Simulation summary

compound & symmetry & case & theory & result \\
\hline
SiO2 & P6222 & +1% biaxial strain in the (11-20) plane & Vashishta (force field) & total energy per atom referenced to zero strain 0.796 meV atom⁻¹; mean biaxial stress (tension positive) 0.947 GPa \\
In$_3$GaAl$_2$Sb$_6$ & Cm, no. 8 & (100)-plane biaxial strain: +0.8% & PET-OMAD-S+D3(BJ) (machine-learned potential) & total energy per atom referenced to zero strain 1.139 meV atom⁻¹; mean biaxial stress (tension positive) 0.734 GPa \\
BaMnO3 & R3m & +4.5% biaxial strain in the (0001) plane, other dimensions held & PET-OMat-S (machine-learned potential) & total energy per atom referenced to zero strain 36.90 meV atom⁻¹; mean biaxial stress (tension positive) 8.556 GPa \\
W6Mo & Fmmm & -1% biaxial strain in the (010) plane & GFN1-xTB (tight binding) & total energy per atom referenced to zero strain 5.312 meV atom⁻¹; mean biaxial stress (tension positive) -5.061 GPa \\
2H-AgCoO2 & P63/mmc & +1.5% biaxial strain in the (0001) plane & SevenNet-0 (machine-learned potential) & total energy per atom referenced to zero strain 3.730 meV atom⁻¹; mean biaxial stress (tension positive) 3.260 GPa \\
ordered Ga$_{0.6}$Al$_{0.4}$Sb & R3m, no. 160 & under uniaxial strain of +3% in the [1$\bar{1}$00] direction, other dimensions fixed & MACE-MPA-0 (machine-learned potential) & total energy per atom referenced to zero strain 7.327 meV atom⁻¹; longitudinal stress in uniaxial tension (+) or compression (−) 2.559 GPa \\
Pb$_3$Sn$_3$STe$_5$ & Pmmm, no. 47 & +0.75% axial strain in the [001] direction & GGA-PBE & total energy per atom referenced to zero strain 0.290 meV atom⁻¹; longitudinal stress in uniaxial tension (+) or compression (−) 0.369 GPa \\
Cs$_2$O & R$\bar{3}$m, no. 166 & [0001], [1$\bar{1}$00] shear strain component = +1.5% & GGA-PBE & total energy per atom referenced to zero strain 0.006 meV atom⁻¹; shear stress σ$_s$ 0.003 GPa \\
L11 PtPd & - & under biaxial strain of -3% in the (0001) plane, other dimensions fixed & PET-OMat-S (machine-learned potential) & total energy per atom referenced to zero strain 46.47 meV atom⁻¹; mean biaxial stress (tension positive) -17.53 GPa \\
HfTaNb$_2$C$_4$ & C2/m, no. 12 & (001)-plane biaxial strain: -3% & MACE-MPA-0 (machine-learned potential) & total energy per atom referenced to zero strain 47.77 meV atom⁻¹; mean biaxial stress (tension positive) -22.99 GPa \\
LaHO$_2$ & P2$_1$/m, no. 11 & under biaxial strain of -4.5% in the (001) plane, other dimensions fixed & PET-MAD-S 1.6 (machine-learned potential) & total energy per atom referenced to zero strain 35.34 meV atom⁻¹; mean biaxial stress (tension positive) -10.38 GPa \\
SnSb$_2$Te$_4$ & R$\bar{3}$m, no. 166 & -2.4% axial strain in the [11$\bar{2}$0] direction & rev-vdW-DF2 & total energy per atom referenced to zero strain 3.069 meV atom⁻¹; longitudinal stress in uniaxial tension (+) or compression (−) -1.261 GPa \\